Computed values

formula  system  functional  remark  net Mo deposition per ALD cycle at 300 °C [atoms/nm²]
thermal atomic layer deposition of Mo on Mo(110) using Mo(C6H6)2, O3 and H2, pulsed in that order  doses: 10 Pa for 2 s then 100 Pa for 10 s then 100 Pa for 10 s, with 5 s purges  a mean-field microkinetic model on rev-vdW-DF2 (worse than guessing on published processes)  this model missed its lab check; the model has no sink for the precursor's carbon, so any that stays limits growth; saturation is unsure, as dense layers rebuild the surface; unlimited, CVD-like growth from an endless supply of gas, with solid MoC favoured  280